[PET-OMAD-S (machine-learned potential)] trigonal CaScPt2Ga2(11-20) slab (space group P-3m1, #164), film 8.7 angstroms in thickness: surface energy per unit area = 1.31 J/m²
[r²SCAN] monoclinic Ta6Nb5 (space group C2/m, #12), point defect V_Ta^× (site 3 of 3), calculated in a cell of 33 atoms: mean outward relaxation of the nearest neighbours around the defect = -0.117 angstrom, largest displacement magnitude among host-lattice atoms = 0.155 angstrom